Simulation summary

crystal  case  theory  remark  log10(k_des/s⁻¹) of the gaseous product at 250 °C
amorphous SiO2 with 4.1 OH per nm²  reaction O-H* + Ru(EtCp)2 → O-Ru(EtCp)* + EtCpH (Ru(EtCp)2 = bis(ethylcyclopentadienyl)ruthenium) at a full inhibitor layer of 2,2,6,6-tetramethyl-3,5-heptanedione (enol) (bound by Hthd + OH* → C11H19O2* + H2O; 1.4 per nm²), less one molecule per cell,, 1.45 nm² cell, gas at 10 Pa  transition-state theory on optB88-vdW//r2SCAN+rVV10  not checked against measurements; one patch of a glass that a learned potential made; the slab has a lower form; with estimated vibrations  -2.4
amorphous HfO2 with 6.7 OH per nm²  reaction OH* + Hhfac → hfac* + H2O (Hhfac = hexafluoroacetylacetone (enol)), 1.19 nm² cell, gas at 10 Pa  transition-state theory on rev-vdW-DF2//r2SCAN+rVV10  not checked against measurements; one patch of a glass that a learned potential made; other bonds change too  1.0